According to GGA-PBEsol, the V(Cs)^{0} defect in cubic Cs2SnBr6 (36-atom host supercell) (remark: doubtful) has a total spin magnetic moment of the cell of 0.960 μ_B.
At the HSEsol level, the P(S) defect (next to 2 Cd and 4 Mg) in MgCdS2 (space group P4/mmm, No. 123) (site fraction 1/16) (remark: doubtful) shows a total spin magnetic moment of the cell of 0.497 μ_B and a highest spin magnetic moment among all atomic sites of 0.119 μ_B.
According to LDA, Ni substituting for Mn in MnSe (space group R-3m) (1 in 14) has a total spin magnetic moment of the cell of 3 μ_B and a highest spin magnetic moment among all atomic sites of 4.199 μ_B.
According to PBEsol+D3(BJ), a neutral Ga vacancy (site 2 of 2) in InGaN2 (space group P3m1) (32-atom cell) (remark: doubtful: the moment doesn't fit the electron count, so bands are partly filled on this k-mesh) has a total spin magnetic moment of the cell of 2.829 μ_B and a highest spin magnetic moment among all atomic sites of 0.244 μ_B.
At the LDA level, the Sb(S) defect in MnS (space group R-3m, No. 166) (site fraction 1/14) (remark: doubtful: the moment doesn't fit the electron count, so bands are partly filled on this k-mesh) shows a total spin magnetic moment of the cell of 0.687 μ_B and a highest spin magnetic moment among all atomic sites of 3.726 μ_B.
According to TPSS, Nb substituting for Hf in anatase HfO2 (space group I41/amd) (1 in 10) has a total spin magnetic moment of the cell of 1 μ_B and a highest spin magnetic moment among all atomic sites of 0.786 μ_B.
According to GGA-PBE, the Cl(O) defect (next to 1 Hf and 1 Ti) in Pb2HfTiO6 (space group Pmm2, No. 25) (dopant: Cl, 8.33%) (remark: doubtful: the moment doesn't fit the electron count, so bands are partly filled on this k-mesh) has a total spin magnetic moment of the cell of 0.863 μ_B and a highest spin magnetic moment among all atomic sites of 0.600 μ_B.
At the GGA-PBEsol level, the Ag(Mg) defect in MgZnO2 (space group Pmc2_1, No. 26) (site fraction 1/8) shows a total spin magnetic moment of the cell of 1 μ_B and a highest spin magnetic moment among all atomic sites of 0.284 μ_B.
According to GGA-PBE, the V(Li)^{0} defect in NaLiNb2O6 (space group R3, No. 146) (40-atom host supercell) has a total spin magnetic moment of the cell of 0.957 μ_B and a highest spin magnetic moment among all atomic sites of 0.064 μ_B.
According to optB86b-vdW, a neutral Li vacancy (site 1 of 2) in Li2TaNbS6 (space group R3) (30-atom cell) (remark: doubtful) has a total spin magnetic moment of the cell of 0.000 μ_B and a highest spin magnetic moment among all atomic sites of 0.000 μ_B.
At the GGA-PBEsol level, Ga substituting for Si (site 2 of 2) in coesite (SiO2) (space group C2/c) (1 in 8) shows a total spin magnetic moment of the cell of 1 μ_B and a highest spin magnetic moment among all atomic sites of 0.202 μ_B.
According to r²SCAN, the Bi(Te) defect in CdHgSTe (space group R3m, No. 160) (site fraction 1/7) (remark: doubtful: the moment doesn't fit the electron count, so bands are partly filled on this k-mesh) has a total spin magnetic moment of the cell of 0.750 μ_B and a highest spin magnetic moment among all atomic sites of 0.132 μ_B.